[r²SCAN with HSE06 band edges] Y3GaS6 (yttrium gallium sulfide) (Cmc2_1, no. 36), Zr at the Y position (Zr_Y), site 4a at 0 0.1 0: zero-phonon line for hole capture in charge state 0 = 2.44 eV, structural relaxation energy after a defect of charge 0 captures a hole = 0.29 eV, average phonon energy for hole capture in charge state 0 = 35 meV, lower bound on the Huang–Rhys factor S for hole capture in charge state 0 = 8.3, classical barrier for nonradiative hole capture in charge state 0 = 3.99 eV, luminescence peak if a centre of charge 0 captures a hole radiatively = 2.15 eV
[r²SCAN+rVV10 with HSE06 band edges] GeSeS (P2_1/c, no. 14), vacancy on the S sublattice (V_S), in the growth that favours it most: ΔH_f (E_F = E_VBM + E_g/2) = 0.92 eV
[r²SCAN+U] La2NiTiO6 (lanthanum nickel titanium oxide) (P2_1/c, no. 14), neutral vacancy on the La sublattice (V_La), La-rich: defect formation enthalpy ΔH_f = 11.8 eV
[DFT-r2SCAN] VAl1.5Pt1.5 (I4/mmm, no. 139), random mixed crystal: E_f = -0.6 eV per atom
[r²SCAN+U] Ni2V2O7 (nickel vanadium oxide) (P2_1/c, no. 14), (010) face, outermost layer O (out of Ni2O5), subsurface V, O, Ni2O4 (out of Ni2O5) and O, from the bulk band edges: CBM depth below vacuum = 5.4 eV
[DFT-HSE06] BiCuSe2 (bismuth copper selenide) (Pnma, no. 62), (001) face, outermost layer Se, subsurface Cu, from the bulk band edges: CBM depth below vacuum = 4.6 eV
[r²SCAN with HSE06 band edges] Mg4Nb2O9 (magnesium niobium oxide) (P-3c1, no. 165), Ti at the Nb position (Ti_Nb) (remark: further charges may be stable): ZPL energy for electron capture by the 0 charge state = 4.17 eV, lattice reorganization energy λ (e⁻ capture, initial q = 0) = 1.03 eV, mean energy of the phonons coupled to electron capture by a center of charge 0 = 68 meV, lower limit of the Huang-Rhys parameter for electron capture at q = 0 = 15.1, classical barrier for nonradiative electron capture in the 0 charge state = 2.39 eV, photoluminescence peak energy for radiative recombination of a conduction-band electron with the defect in charge state 0 = 3.14 eV
[r²SCAN+rVV10] NaNbCl6 (sodium niobium chloride) (P2_1/c, no. 14), neutral vacancy on the Nb sublattice (V_Nb), Nb-rich: formation energy without structural relaxation = 14.13 eV, change in net magnetic moment = 1 Bohr magnetons
[r²SCAN+rVV10] C8H6Br2CdN4 (Cmcm), (001) surface, ending in Br over CdC8N4H6, from the bulk band edges: CBM depth below vacuum = 5.2 eV
[r²SCAN with HSE06 band edges] chalcopyrite ZnSnP2 (I-42d), Zn vacancy (remark: further charges may be stable): zero-phonon line for hole capture in charge state -1 = 1.03 eV, structural relaxation energy after a defect of charge -1 captures a hole = 0.68 eV
[DFT-HSE06] diamond cubic Si (Fd-3m), Te on Si's site: M_tot (q = +2) = 0 Bohr magnetons, M_tot (q = +1) = 1 Bohr magnetons, M_tot (q = 0) = 0 Bohr magnetons
[r²SCAN+rVV10] CaZn2Sb2 (calcium zinc antimonide) (P-3m1, no. 164), (10-12) face, outermost layer half a plane of Ca, subsurface Zn, from the bulk band edges: CBM depth below vacuum = 3.2 eV
[DFT-HSE06] MnTiSb2O8 (100) (Cmmm, no. 65), outermost layer 2 O, subsurface MnTiSb2O4, from the bulk band edges: CBM depth below vacuum = 5.3 eV
[DFT-r2SCAN] D019 Fe3Sn (P63/mmc), (10-10) surface, ending in Sn over Fe: magnetic moment within the atomic spheres of the uppermost Fe atoms = 2.88 Bohr magnetons
[DFT-r2SCAN] intermetallic Sc3ZrAl8 (0001) (R3m, no. 160), outermost layer 3 Al, subsurface Zr and, on the other side, outermost layer Sc, subsurface Al, Sc, 3 Al and Sc: mean surface energy γ = 1.42 J/m², average tensile surface stress (τ_11 + τ_22)/2 = 1.4 N/m
[DFT-r2SCAN] La0.125Y0.875ScO3 (Pnma), random alloy: mean atomic volume = 12 Å³/atom
[r²SCAN+rVV10] Rb3BP2 (C2/c), (001) surface, ending in Rb over P, from the bulk band edges: valence band maximum below the vacuum level = 2.3 eV
[r²SCAN with HSE06 band edges] Y3CuGeSe7 (P63), Y vacancy, in the growth that favours it most (remark: further charges may be stable): ΔE_f(q = +3) with the Fermi energy at the VBM = 2.75 eV, ΔE_f(q = +1) with the Fermi energy at the VBM = 2.39 eV, ΔE_f(q = -1) with the Fermi energy at the VBM = 3.61 eV, ΔE_f(q = -2) with the Fermi energy at the VBM = 3.79 eV, ΔE_f(q = -3) with the Fermi energy at the VBM = 4.80 eV
[DFT-r2SCAN] ZrCo3B2 (zirconium cobalt boride) (R-3m, no. 166), neutral vacancy on the Co sublattice (V_Co), site 18h at 0.17 0.83 0.53, Co-rich: formation energy without structural relaxation = 2.54 eV, change in net magnetic moment = 0.0 Bohr magnetons
[r²SCAN with HSE06 band edges] Si5O(PO4)6 (R-3, no. 148), N at the O position (N_O), site 18f at 0.02 0.82 0.41: E(+/0) - E_VBM = 0.13 eV, E_CBM - E(+/0) = 7.71 eV, E(0/−) - E_VBM = 2.63 eV, E_CBM - E(0/−) = 5.21 eV
[r²SCAN+rVV10 with HSE06 band edges] Cu2MoSe4 (copper molybdenum selenide) (P-42m, no. 111), interstitial Se (Se_i), in the growth that favours it most: ΔE_f(q = +1) with the Fermi energy at the VBM = 1.10 eV, ΔE_f(q = 0) with the Fermi energy at the VBM = 1.52 eV, ΔE_f(q = -1) with the Fermi energy at the VBM = 3.15 eV
[r²SCAN+rVV10] PaSbSe4 (C2/m, no. 12): E_f = -1.0 eV per atom
[r²SCAN+rVV10 with HSE06 band edges] SrIn2S4 (strontium indium sulfide) (Fddd, no. 70), interstitial S (S_i): zero-phonon line for hole capture in charge state -2 = 1.75 eV, structural relaxation energy after a defect of charge -2 captures a hole = 0.74 eV, average phonon energy for hole capture in charge state -2 = 15 meV, lower bound on the Huang–Rhys factor S for hole capture in charge state -2 = 50.9, classical barrier for nonradiative hole capture in charge state -2 = 0.34 eV, luminescence peak if a centre of charge -2 captures a hole radiatively = 1.01 eV
[r²SCAN+rVV10 with HSE06 band edges] AgInSeS (I2_12_12_1, no. 24), vacancy on the Se sublattice (V_Se) (remark: further charges may be stable): E(2+/0) - E_VBM = 0.20 eV, E_CBM - E(2+/0) = 1.04 eV